Calculated properties

compound  space group  case  method  result
CuZn$_{2}$O$_{3}$  Imm2  -  r2SCAN  largest site-resolved magnetic moment 0.64 μB; saturation magnetic polarisation J$_{s}$ 0.00 T; min(E$_{non}$-FM) − E$_{FM}$ -18 meV per magnetic atom
ErCrCoSi2  P4/nmm  (112) surface  r2SCAN  vacuum work function 4.2 eV
FeCoPd$_{2}$Pt$_{2}$  Amm2  -  r2SCAN  elastic shear modulus 85 GPa; Young's modulus 225 GPa
RbCr$_{2}$OsO$_{6}$  P6$_{3}$22  -  r²SCAN+U  formation energy from the elements -1.9 eV/atom
FeMoO3  R3c  transition: Néel  r²SCAN+U fit to orders, Monte Carlo  Néel temperature T$_{N}$ from a fit to the energies of magnetic orderings 370 K
ScGa$_{3}$N$_{4}$  P3m1  -  r2SCAN  average volume per atom 12 Å³ per atom
BeMnO$_{2}$  Pca2$_{1}$  -  PBEsol+DMFT at 600 K  share of the density of states projected onto magnetic ions at the poorer gap edge in dynamical mean-field theory (0 if there is no gap or a wide band sets it) 0.00 %
Ti$_{3}$OsIr  P4/mmm  treated as non-magnetic  r2SCAN  average volume per atom 15 Å³ per atom